rhombohedral barium titanate, Pb on the Ti site (Pb_Ti) by r2SCAN with HSE06 band edges (remark: such peaks were too low in GaN) → emission peak if radiative (hole capture at charge -2) 1.99 eV